Computed values

Q: What does detailed balance with unit sticking on RPBE//rev-vdW-DF2 give for AlH2(Me-amd) adsorbed on Ru(0001) (Me-amd: N,N'-dimethylacetamidinate) (remark: the same calculation in rev-vdW-DF2 missed its lab check on binding energies; some starts fell apart, so it may be short-lived)?
A: The log10 of the desorption rate constant in s⁻¹ (200 °C) is -9.9, the log10 of the desorption rate constant in s⁻¹ (300 °C) is -5.1 and the log10 of the desorption rate constant in s⁻¹ (400 °C) is -1.9.

Q: What does ωB97M-V//ωB97X-D3(BJ) give for the gas-phase dissociative ionization e⁻ + AsH2(NHtBu) → AsH(NHtBu) + H⁺ + 2 e⁻ (remark: not checked against measurements)?
A: The thermochemical threshold energy at 0 K is 16.28 eV.

Task: estimate the r2SCAN with HSE06 band edges result for Zn_{Si} in zinc blende silicon carbide.
Answer: transition level above valence band (-1/-2) 1.56 eV and transition level below conduction band (-1/-2) 0.67 eV

Q: What does PBEsol ΔSCF on r2SCAN+rVV10 geometries give for an O atom (in C2H4O; bonded to C, and to 2 Al of the surface) of reacted MeCHO (bonded to the surface, from which H2O came loose) on amorphous Al2O3 with 7.2 OH groups/nm² (adsorbate coverage of 0.90 per nm²) (remark: one small patch, and a learned potential made the glass; the surface is metastable, as it has a lower form; other products may be lower)?
A: The core-level O 1s binding energy (from the vacuum level of the adsorbate-free surface, calibrated to one measured line) is 537.02 eV and the core-level O 1s binding-energy shift (relative to the substrate's own line) is 0.98 eV.

Q: What does r2SCAN on r2SCAN+rVV10 geometries give for an N atom (bonded to 2 C) of gaseous methyl isocyanide (CNMe) (free molecule)?
A: The Bader charge of N (ground state) is -1.55 e and the Bader charge of N (with the core hole, counting its charge) is -1.22 e.

Task: estimate the LDA on r2SCAN+rVV10 geometries result for a shorted capacitor of wurtzite Al0.67Sc0.33N (0001) between Al-ended IrAl(001) electrodes (8 cation planes thick, ordered alloy with zigzag chains of the rarer cation, CsCl-type IrAl strained to fit the film, abrupt single-domain model) (remark: the same calculation in HSE06 missed its lab check; the electrode is strained by up to 5.7%; a band edge may be pinned at the Fermi level).
Answer: electron barrier (interface that the polarization points away from) 0.11 eV, electron barrier (interface that the polarization points toward) 1.21 eV, hole barrier (interface that the polarization points away from) 2.79 eV and hole barrier (interface that the polarization points toward) 1.70 eV

Q: What does DFT (r2SCAN) give for H interstitial close to the Ge(001)/GeO2 interface (Δz = 6.3 Å into Ge from interface 1, 2 Ge bonded in the +1 state, 1 Ge in the -1 state) (remark: one site in one model; shallow levels aren't counted; its depth differs with its charge)?
A: The stable charge with the Fermi level at the VBM of Ge is 1 e and the stable charge with the Fermi level at the CBM of Ge is -1 e.

Task: estimate the r2SCAN+rVV10 result for a freestanding (011)-oriented HfO2 thin film 8 cation layers thick, cut from the ferroelectric orthorhombic Pca2_1 phase (polarization axis c, -3% applied biaxial strain, 1 OH⁻ bound to the positively poled surface and as many H⁺ to the negatively poled one per 35 Å² cell) (remark: not checked against measurements; it may have no barrier to the lower form; only metastable).
Answer: change from the bulk in the spacing between cation layers 1 and 2 (counted from the polarization's positive face) -20.7 %, change from the bulk in the spacing between cation layers 2 and 3 (counted from the polarization's positive face) 9.4 %, change from the bulk in the spacing between cation layers 3 and 4 (counted from the polarization's positive face) -2.4 %, change from the bulk in the spacing between cation layers 4 and 5 (counted from the polarization's positive face) 1.5 %, change from the bulk in the spacing between cation layers 5 and 6 (counted from the polarization's positive face) -1.4 % and change from the bulk in the spacing between cation layers 6 and 7 (counted from the polarization's positive face) 3.4 %